DFT results

| Compound | Symmetry | System | Method | Remark | Result | measured |
|---|---|---|---|---|---|---|
| Nb₅ZrN₆ | R32 | +4.5% biaxial strain parallel to (101̄0) | optB88-vdW | doubtful: the average over energy may be far from the value at the Fermi level itself, and can even change the other way | mean density of states in a window of roughly ±0.4 eV centred on EF 0.295 states/eV per atom | - |
| MnMgO₂ | R3m | - | DFT (PBE) | - | magnetization M 1.25 μB per atom | - |
| TlCr₂ | I4/mmm | +1.5% [001] uniaxial strain | DFT-LDA | - | lowest zone-center optical phonon frequency (negative if imaginary) 117.5 1/cm | - |
| Ni | Fm3̄m | - | DFT (PBEsol) | doubtful | bulk modulus K 230 GPa | bulk modulus = 180 GPa (fcc, approximate value) |
| Sc₂YN₃ | C2/c | - | PBE+rVV10L | doubtful: it includes the strain energy of another functional's geometry | energy per atom referenced to the Immm atomic arrangement -0.146 meV per atom | - |
| In₄P₃Sb | P3m1 | in the unit cell of In₄As₃Sb | GFN1-xTB (tight binding) | - | C44 13.57 GPa | - |
| MoCoSi | F-43m | - | DFT-LDA | - | mean atomic volume 13.5 A^3/atom | - |
| Hf2GeSiO8 | C2 | - | MACE-MPA-0 (machine-learned potential) | - | formation energy -2.91 eV/atom | - |
| Sb₁₀Te₃ | R3̄m | - | LAK | - | calculated band gap 0.00 eV | - |
| MoWN₂ | P6̄m2 | -1.2% biaxial strain parallel to (0001) | vdW-DF-C09 | - | mean density of states in a window of roughly ±0.4 eV centred on EF 0.467 states/eV per atom | - |
| SnV₂Ge | Pmmm | P = 4 GPa | PET-OMat-S (machine-learned potential) | - | mean atomic volume 15.9 A^3/atom | - |
| WSSe | Cm | +1.6% biaxial strain parallel to (100) | GFN1-xTB (tight binding) | - | conduction-band effective mass 0.60 m_0 | - |
| anatase TiO2 | I41/amd | +3% biaxial strain in the (100) plane | GFN1-xTB (tight binding) | doubtful | directionally averaged hole effective mass (harmonic mean) 1.107 m_0 | unstrained TiO2 (anatase, I41/amd): hole mass = 0.8 m_e |
| SnOsSe | Pmn2₁ | in the unit cell of OsSnS | mBJ | - | calculated minimum vertical band gap 1.136 eV | - |
| Mo₃C₂ | P6₃/mmc | - | DFT (PBEsol) | - | mean atomic volume 11.9 A^3/atom | - |
| CuAu-ordered AlGaAs₂ | P4̄m2 | -3% [100] uniaxial strain | MACE-MPA-0 (machine-learned potential) | - | strain energy 6.494 meV per atom; uniaxial stress (tension positive) -2.931 GPa | - |